Computed values

- Hg$_3$BiSbS$_2$Cl$_8$ (#8): r²SCAN+D3(BJ) mean distance from Bi to its 7 nearest neighbours 2.821 Å, mean distance from Sb to its 7 nearest neighbours 2.815 Å